## Sb-S-Te glass (36 at.% S and 24 at.% Te, balance Sb)
r2SCAN+rVV10 results
remark: a learned potential made the glass; its conductivities tend to be high
Cahill minimum lattice thermal conductivity at 300 K: 0.27 W/(m·K)
Cahill-Pohl minimum thermal conductivity at high temperature: 0.27 W/(m·K)
longitudinal acoustic velocity: 2.34 km s⁻¹
S-wave velocity: 1.22 km s⁻¹